Simulation summary

- Cu₂HfMgO₄ [P6̄m2, No. 187], cell parameters taken from MgCu₂TiO₄: AM05 (remark: doubtful) density of electronic states g(E) within roughly 0.2 eV on either side of the Fermi level 0.484 states/eV per atom
- FNTa [Cmmm, No. 65]: PBE density of electronic states g(E) within roughly 0.2 eV on either side of the Fermi level 0.413 states/eV per atom
- tetragonal cesium superoxide [I4/mmm, No. 139]: PBEsol density of electronic states g(E) within roughly 0.2 eV on either side of the Fermi level 2.177 states/eV per atom, average Fermi velocity 1.025 10⁵ m/s
- Al₂NiRh [P4/mmm, No. 123], ε_[001] = +1.2%, uniaxial: r2SCAN density of electronic states g(E) within roughly 0.2 eV on either side of the Fermi level 0.410 states/eV per atom, average Fermi velocity 4.794 10⁵ m/s